Computed values

| Crystal | Space group | System | Method | Remark | Result |
|---|---|---|---|---|---|
| TaNbP2 | Pmm2 | +2% uniaxial strain along [010], other dimensions held | DFT-PBEsol | - | energy relative to the unstrained structure 6.650 meV per atom; uniaxial stress (tension positive) 6.981 GPa |
| Cs2Sn2Cl3Br3 | P4mm | (110)-plane biaxial strain: +1.6% | PET-OMAD-S+D3(BJ) (machine-learned potential) | - | energy relative to the unstrained structure 2.151 meV per atom; average in-plane stress (tensile positive) 0.608 GPa |
| 3R-WS2 | - | (0001)-plane biaxial strain: -4.5% | DFT (LDA) | - | energy relative to the unstrained structure 74.17 meV per atom; average in-plane stress (tensile positive) -16.75 GPa |
| BiSb3Te6 | R3m | (0001)-plane biaxial strain: +0.5% | DFT (LDA) | - | energy relative to the unstrained structure 0.352 meV per atom; average in-plane stress (tensile positive) 0.348 GPa |
| PtPI | - | freestanding sheet, ε_biax = +1% in plane | DFT-r2SCAN | - | energy relative to the unstrained structure 2.013 meV per atom; mean in-plane 2D stress (positive = tensile) 0.873 N/m |
| monoclinic WO3 | P2_1/c | uniaxial strain ∥ [100]: +1% | DFT-PBE | - | energy relative to the unstrained structure 0.249 meV per atom; uniaxial stress (tension positive) 1.042 GPa |
| CoNi4Si10 | Immm | (010)-plane biaxial strain: +1% | DFT-PBEsol | - | energy relative to the unstrained structure 1.495 meV per atom; average in-plane stress (tensile positive) 1.906 GPa |
| CoB | Cmcm | uniaxial strain ∥ [100]: +2.4% | DFT-PBEsol | doubtful: it includes the strain energy of another functional's geometry | energy relative to the unstrained structure 8.823 meV per atom |
| TiGeSi | F222 | uniaxial strain ∥ [001]: -2% | PET-OMat-S (machine-learned potential) | - | energy relative to the unstrained structure 6.107 meV per atom; uniaxial stress (tension positive) -6.525 GPa |
| In2GaAl3N6 | Cm | (001)-plane biaxial strain: -1.5% | PET-MAD-S 1.6 (machine-learned potential) | - | energy relative to the unstrained structure 5.722 meV per atom; average in-plane stress (tensile positive) -5.158 GPa |
| WMoSe4 | - | freestanding sheet, +0.75% in-plane uniaxial strain perpendicular to the shortest lattice vector | DFT-PBE | - | energy relative to the unstrained structure 0.520 meV per atom; uniaxial stress (tension positive) 0.800 N/m |
| RbLaF4 | R-3m | under biaxial strain of +1.6% in the (0001) plane, other dimensions fixed | DFT (LDA) | - | energy relative to the unstrained structure 3.114 meV per atom; average in-plane stress (tensile positive) 2.288 GPa |
| YScGa4N6 | Cm | -0.8% biaxial strain in the (100) plane | DFT-r2SCAN | - | energy relative to the unstrained structure 1.233 meV per atom; average in-plane stress (tensile positive) -1.941 GPa |
| Y2Sc2InN5 | R3m | (11-20)-plane biaxial strain: -1.5% | PET-OMat-S (machine-learned potential) | - | energy relative to the unstrained structure 6.914 meV per atom; average in-plane stress (tensile positive) -5.744 GPa |
| Ga4AlN5 | R3m | +3.38% shear, axes [1-100] and [0001] | GFN1-xTB (tight binding) | - | energy relative to the unstrained structure 2.165 meV per atom; shear stress component 1.599 GPa |
| PbFI | - | sheet, +0.75% biaxial strain in its plane | SevenNet-l3i5 (machine-learned potential) | - | energy relative to the unstrained structure 0.489 meV per atom; mean in-plane 2D stress (positive = tensile) 0.344 N/m |
| PdSeS | Pca2_1 | (010)-plane biaxial strain: +3% | rev-vdW-DF2 | doubtful | energy relative to the unstrained structure 12.43 meV per atom |
| Zr2GeSiO8 | P-4m2 | (100)-plane biaxial strain: -1.5% | PET-OMat-S (machine-learned potential) | - | energy relative to the unstrained structure 3.565 meV per atom; average in-plane stress (tensile positive) -1.476 GPa |
| HfMoN2 | P-3m1 | uniaxial strain ∥ [1-100]: +2.25% | PET-OMAD-S (machine-learned potential) | - | energy relative to the unstrained structure 5.085 meV per atom; uniaxial stress (tension positive) 6.696 GPa |
| Ba2TiSnO6 | P4/mmm | +2.4% uniaxial strain along [001] | DFT-r2SCAN | - | energy relative to the unstrained structure 5.587 meV per atom; uniaxial stress (tension positive) 5.399 GPa |
| RbBr | Pm-3m | (001)-plane biaxial strain: -2% | DFT (LDA) | - | energy relative to the unstrained structure 4.038 meV per atom; average in-plane stress (tensile positive) -1.061 GPa |
| W3MoS7Se | P3m1 | uniaxial strain ∥ [1-100]: -1% | MACE-MPA-0+D3(BJ) (machine-learned potential) | - | energy relative to the unstrained structure 1.392 meV per atom; uniaxial stress (tension positive) -2.474 GPa |
| In3GaPAs3 | Pmm2 | uniaxial strain ∥ [100]: +1.5% | DFT-PBEsol | - | energy relative to the unstrained structure 1.238 meV per atom; uniaxial stress (tension positive) 1.095 GPa |
| MgSn5O6 | P4mm | (001)-plane biaxial strain: -0.8% | SevenNet-0+D3(BJ) (machine-learned potential) | - | energy relative to the unstrained structure 1.064 meV per atom; average in-plane stress (tensile positive) -1.232 GPa |
| InGa2B2P5 | I-4m2 | -0.5% biaxial strain in the (001) plane | PET-OMAD-S (machine-learned potential) | - | energy relative to the unstrained structure 0.480 meV per atom; average in-plane stress (tensile positive) -0.917 GPa |
| V2HfTa2C5 | Immm | +1.6% biaxial strain in the (010) plane | DFT-r2SCAN | - | energy relative to the unstrained structure 11.23 meV per atom; average in-plane stress (tensile positive) 10.26 GPa |
| HfO2 | P42/nmc | +3% biaxial strain in the (110) plane | PET-OMat-S (machine-learned potential) | - | energy relative to the unstrained structure 21.91 meV per atom; average in-plane stress (tensile positive) 9.552 GPa |
| cubic CsHgCl3 | Pm-3m | +1.5% uniaxial strain along [110], other dimensions held | MACE-MPA-0 (machine-learned potential) | - | energy relative to the unstrained structure 0.951 meV per atom; uniaxial stress (tension positive) 0.632 GPa |
| TiMoN2 | P6_3/mmc | (0001)-plane biaxial strain: +1% | MACE-MPA-0 (machine-learned potential) | - | energy relative to the unstrained structure 4.395 meV per atom; average in-plane stress (tensile positive) 6.970 GPa |
| MgCd2ZnS4 | Pm | (001)-plane biaxial strain: +2.4% | PET-OMat-S (machine-learned potential) | - | energy relative to the unstrained structure 7.489 meV per atom; average in-plane stress (tensile positive) 2.056 GPa |
| Ga2AlP3 | P3m1 | (11-20)-plane biaxial strain: +0.5% | GFN1-xTB (tight binding) | - | energy relative to the unstrained structure 0.481 meV per atom; average in-plane stress (tensile positive) 0.700 GPa |
| MgZn2O3 | I-4m2 | (001)-plane biaxial strain: -2.4% | rigid-ion Morse (force field) | - | energy relative to the unstrained structure 3.591 meV per atom; average in-plane stress (tensile positive) -2.148 GPa |